## CeAm₃As₄ (#65)
r²SCAN+rVV10 results
site moments (Ce): 0.08 μB

## κ-Co₃AlC
r2SCAN results
site moments (Co): 0.99 μB
site moments (Al): -0.05 μB

## Y₆NiGe₂ (#189)
r2SCAN results
site moments (Ni): 0.16 μB
site moments (Ge): -0.07 μB

## Cd2PtPuO6 (C2/m)
r²SCAN+U results
site moments (Pt): -0.33 μB
site moments (Pu): 2.50 μB

## La2CoP (Amm2)
r2SCAN results
site moments (Co): 1.48 μB

## Rb₂NpBr₄F₂ (#12)
r²SCAN+U results
site moments (Np): 2.53 μB

## Ca2NpS4 (Pbam)
r2SCAN results
site moments (Np): 2.91 μB

## Cu₃Mo₄O₁₂ (#148)
r²SCAN+U results
site moments (Cu): -0.52 μB

## hexagonal barium vanadium trisulfide (#194)
r2SCAN results
site moments (V): 1.13 μB
site moments (S): -0.08 μB

## C4H5GdN2O7S (P21/c)
r²SCAN+rVV10 results
site moments (Gd): 6.88 μB

## Cu₂U₃S₇ (#173)
r2SCAN results
site moments (U): 1.94 μB

## Na₃Cr₂TiSe₆ (#12)
r2SCAN results
site moments (Cr): 2.99 μB
site moments (Ti): 0.85 μB